First-principles data

Ga4As3Sb (space group P-43m, cubic)
functional: WC
Hill shear modulus: 36.27 GPa
E_Hill: 90.96 GPa
elastic modulus C11: 95.99 GPa
elastic modulus C12: 44.45 GPa
elastic modulus C44: 45.60 GPa
Voigt-Reuss-Hill Poisson ratio ν_VRH: 0.254

BaCoNi3O8 (space group R-3m)
functional: DFT (PBEsol)
net spin moment: 0.07 Bohr magnetons per atom